{"formula": "tetragonal ZnCdMg2S4", "sg": "P-42m", "xc": "r2SCAN+D3(BJ)-ATM", "E_form [eV/atom]": -1.3}
{"formula": "monoclinic CdZn3Ba2O6", "sg": "C2", "xc": "DFT-LDA", "remark": "doubtful: it includes the strain energy of another functional's geometry", "E_form [eV/atom]": -2.0}
{"formula": "trigonal Cd8S5Te3", "sg": "P3m1", "xc": "PET-MAD-S 1.6 (machine-learned potential)", "E_form [eV/atom]": -0.7}
{"formula": "NbRuIr", "sg": "P63/mmc", "xc": "HSE06 hybrid DFT", "E_form [eV/atom]": -0.5}
{"formula": "monoclinic PtGeS2Se", "sg": "C2/m", "xc": "r2SCAN+rVV10", "E_form [eV/atom]": -0.4}
{"formula": "orthorhombic FeLiF4", "sg": "Cmmm", "xc": "rSCAN", "remark": "doubtful: it includes the strain energy of another functional's geometry", "E_form [eV/atom]": -2.8}
{"formula": "rhombohedral Al2Mg3Se6", "sg": "R3", "xc": "PET-OMat-S (machine-learned potential)", "E_form [eV/atom]": -1.1}
{"formula": "orthorhombic Hf2P2TeSe", "sg": "Imm2", "xc": "PET-OMat-S (machine-learned potential)", "E_form [eV/atom]": -0.9}